Calculated properties

Q: What does DFT (r2SCAN) give for ordered In0.4Ga0.4Al0.2 [P4/mbm, no. 127]?
A: The spectral extent of optical hyperbolicity is 0.00 eV and the mean interband ε″ (800–2500 nm) is 91.